Calculated properties

r²SCAN+rVV10 gives uranyl metavanadate (Pban) a wavenumber of the softest optical phonon of -29 cm-1 and a maximum zone-center phonon frequency with LO-TO splitting of 1035 cm-1.
r²SCAN+rVV10 predicts that Rh<sub>2</sub>IrPt<sub>4</sub>Cu<sub>2</sub> (I4/mmm) has a formation energy per atom of -0.09 eV per atom.
DFT-r2SCAN predicts that CuGaSnS<sub>4</sub> (I-4) has a formation energy per atom of -0.59 eV per atom.
DFT-PBEsol predicts that Li<sub>4</sub>IrPt<sub>3</sub> (P-6m2) has a lowest principal resistivity ρ<sub>min</sub> at 300 K (phonon scattering only) of 4.05 μΩ cm, a maximum-to-minimum directional resistivity ratio of 34.54 and a square-wire resistivity ρ (w = 8 nm, T = 300 K) of 8.1 μΩ cm.
rev-vdW-DF2 predicts that BeHfF<sub>6</sub> (P1) has a theoretical density of 5.32 g/cm3.
r²SCAN+rVV10 predicts that Ba<sub>2</sub>TiNbS<sub>6</sub> (P-3m1) has a theoretical density of 4.38 g/cm3, a decomposition energy (negative if stable) of -13 meV atom⁻¹, a cohesive energy of 5.35 eV per atom and a density of states at the Fermi energy of 0.11 per eV per atom.
r²SCAN+rVV10 predicts that RaPdPb (P2<sub>1</sub>3) has a net spin moment of 0.00 μ_B/atom.
DFT-r2SCAN gives Cu<sub>4</sub>SeS (C222<sub>1</sub>) a computed bandgap of 0.66 eV.
DFT-r2SCAN predicts that ScZrInN (P63mc) has a formation energy per atom of -1.31 eV per atom.
DFT-r2SCAN predicts that NaCa<sub>2</sub>N (P-3m1) has a cell volume per atom of 26.8 A^3/atom.
r²SCAN+rVV10 gives Rb<sub>2</sub>AgScF<sub>6</sub> (Fm-3m) a formation energy per atom of -3.22 eV per atom.
r²SCAN+rVV10 gives KHgBi (R3m) a formation energy per atom of -0.31 eV per atom.